Calculated properties

- Ge₅C [No. 44]: r2SCAN meta-GGA volume 18.7 A^3/atom
- ordered YTe₀.₅Se₁.₅ [No. 115]: optPBE-vdW volume 25.1 A^3/atom